According to r2SCAN meta-GGA, HfTiZr4Si4 (P4/m) (-1% biaxial strain in the (001) plane) has a cell volume per atom of 17.9 Å3/atom.

According to GGA-PBEsol, Cl₅O₂U₂ (No. 65) has a cell volume per atom of 25.8 Å3/atom.